DFT results

According to rev-vdW-DF2//r2SCAN+rVV10, the reaction Mo(MeCp)(CO)2(NO) → Mo(CO)2(NO)* + MeCp* (Mo(MeCp)(CO)2(NO) = dicarbonyl(methylcyclopentadienyl)(nitrosyl)molybdenum) on amorphous MoO₃, OH coverage 4.1 nm⁻² (native MoOx model) (1.46 nm² supercell) (remark: not checked against measurements; a structure isn't fully relaxed; one patch of a glass that a learned potential made; other bonds change too) has an adsorbed-product state energy with respect to the isolated reactants of -0.61 eV.

According to ωB97M-V//r2SCAN+rVV10, the reaction O-H* + HfCl4 → O-HfCl3* + HCl at a full inhibitor layer of octylphosphonic acid (bound by OctPO3H2 + OH* → PC8H18O3* + H2O; 4.1 per nm²), less one molecule per cell, on amorphous SiO2 with 4.1 OH per nm² (1.45 nm² cell) (remark: not checked against measurements; one patch of a glass that a learned potential made; the reference layer relaxed to a lower form; the slab has a lower form) has an adsorbed-product state energy with respect to the isolated reactants of -1.42 eV and a reaction energy including product desorption, relative to the separated reactants of -1.33 eV.

According to RPBE//r2SCAN+rVV10, the reaction O-H* + HfCp2Cl2 → O-Hf(C5H5)2Cl* + HCl (HfCp2Cl2 = dichlorobis(cyclopentadienyl)hafnium) on disordered RuO₂ layer on Ru(0001), with 3.8 OH per nm² (a model of ruthenium's native oxide) (1.57 nm² supercell) (remark: not checked against measurements; its electronic state is in doubt; one patch of a glass that a learned potential made) has an adsorbed-product state energy with respect to the isolated reactants of 1.15 eV, a reaction energy including product desorption, relative to the separated reactants of 1.22 eV and a desorption energy E_des of the gas-phase product of 0.07 eV.

At the rev-vdW-DF2//r2SCAN+rVV10 level, the reaction HfCl4 → HfCl3* + Cl* at a full inhibitor layer of 1-hexene (bound by BuCHCH2 → C6H11* + ½ H2; 2.7 per nm²) on clean Cu(111) (1.48 nm² supercell) (remark: not checked against measurements; the inhibitors move aside, over an unknown barrier) shows an adsorbed-product state energy with respect to the isolated reactants of -0.62 eV.

According to r2SCAN+rVV10, the reaction Ge-H* + MoO2Cl2 → Ge-MoO2Cl* + HCl on H-passivated Ge(100)-2×1 with each dimer atom bonded to one H (1.28 nm² supercell) (remark: not checked against measurements) has an adsorbed-product state energy with respect to the isolated reactants of 0.18 eV, a reaction energy including product desorption, relative to the separated reactants of 0.44 eV and a desorption energy E_des of the gas-phase product of 0.25 eV.

At the r2SCAN+rVV10 level, the reaction HfCp(NMe2)3 → C11H22HfN3* + H* (by C-H scission; HfCp(NMe2)3 = (cyclopentadienyl)tris(dimethylamido)hafnium) at a full inhibitor layer of benzenethiol (bound by PhSH → C6H5S* + ½ H2; 1.9 per nm²), less one molecule per cell, on bare Ru(0001) (1.57 nm² cell) (remark: not checked against measurements; the inhibitors move aside, over an unknown barrier) shows an adsorbed-product state energy with respect to the isolated reactants of -2.46 eV.

According to optB88-vdW//r2SCAN+rVV10, the reaction MoCl5 → MoCl4* + Cl* (opening one of the surface's Si-Si bonds) on Si(110), with one H on each top Si atom (1.25 nm² cell) (remark: not checked against measurements; other bonds change too) has an adsorbed-product state energy with respect to the isolated reactants of -0.03 eV.

According to rev-vdW-DF2//r2SCAN+rVV10, the reaction [C4H9S]* + Hf(NO3)4 → NO3* + [C4H9S]Hf(NO3)3 at a full inhibitor layer of butanethiol (bound by BuSH + OH* → C4H9S* + H2O; 3.3 per nm²), less one molecule per cell, on amorphous HfO₂ with 6.7 OH/nm² (1.19 nm² supercell) (remark: not checked against measurements; one patch of a glass that a learned potential made) has a reaction energy including product desorption, relative to the separated reactants of 0.85 eV.

At the RPBE//r2SCAN+rVV10 level, the reaction C5H14NSi* + H2 → SiMe3(NMe2) + H* at a full inhibitor layer of (dimethylamino)trimethylsilane (bound by SiMe3(NMe2) → SiC5H14N* + ½ H2; 2.0 per nm²) on bare W(110) (1.48 nm² cell) (remark: r2SCAN+rVV10 missed its lab check on layers' densities and losses) shows an adsorbed-product state energy with respect to the isolated reactants of -0.53 eV, a reaction energy including product desorption, relative to the separated reactants of -1.45 eV and a desorption energy E_des of the gas-phase product of -0.92 eV.

At the HSE06-D3(BJ)//r2SCAN+rVV10 level, the reaction Ge-H* + Ru(tmm)(CO)3 → Ge-Ru(CO)3(tmm·H)* (Ru(tmm)(CO)3 = tricarbonyl(trimethylenemethane)ruthenium) at a full inhibitor layer of (dimethylamino)trimethylsilane (bound by SiMe3(NMe2) + H* → SiC3H9* + C2H7N; 3.3 per nm²), less one molecule per cell, on Si0.5Ge0.5(100), with OH on each dimer's Si and H on its Ge, on alternate sides of the row (1.22 nm² cell) (remark: not checked against measurements; one random arrangement of the alloy) shows an adsorbed-product state energy with respect to the isolated reactants of 0.62 eV.

According to rev-vdW-DF2//r2SCAN+rVV10, the reaction [C4H9S]* + MoO2Cl2 → Cl* + [C4H9S]MoO2Cl at a full inhibitor layer of butanethiol (bound by BuSH → C4H9S* + ½ H2; 7.0 per nm²), less one molecule per cell, on clean Rh(111) (0.99 nm² supercell) (remark: not checked against measurements; its electronic state is in doubt; r2SCAN+rVV10's magnetism here may be an artefact; the reference layer relaxed to a lower form) has an adsorbed-product state energy with respect to the isolated reactants of 1.19 eV.

According to rev-vdW-DF2//r2SCAN+rVV10, the reaction N-H* + MoCl5 → N-MoCl4* + HCl on θ-TaN(0001), with a full layer of NH in the places of the next N (0.89 nm² cell) (remark: not checked against measurements; its electronic state is in doubt) has a reaction energy including product desorption, relative to the separated reactants of -1.69 eV.